r²SCAN+rVV10 predicts that HfTaWSb [Cmcm] has a D_calc of 14.50 g/cm^3, an energy above the convex hull of competing phases of 133 meV/atom, an E_coh per atom of 6.80 eV atom⁻¹ and an electronic density of states at the Fermi level N(EF) of 0.31 per eV per atom.

r2SCAN gives Ti7TaN8 [Fm-3m] a D_calc of 6.76 g/cm^3, an energy above the convex hull of competing phases of 30 meV/atom, an E_coh per atom of 6.78 eV atom⁻¹ and an electronic density of states at the Fermi level N(EF) of 0.39 per eV per atom.

r2SCAN gives Ba2SrOs3Ir3B6 [Cmme] a D_calc of 9.85 g/cm^3, an energy above the convex hull of competing phases of 29 meV/atom, an E_coh per atom of 6.36 eV atom⁻¹ and an electronic density of states at the Fermi level N(EF) of 0.43 per eV per atom.

r²SCAN+rVV10 gives hexagonal antiperovskite Ba3SbN [P6_3/mmc] a D_calc of 5.59 g/cm^3, an energy above the convex hull of competing phases of -138 meV/atom and an E_coh per atom of 3.99 eV atom⁻¹.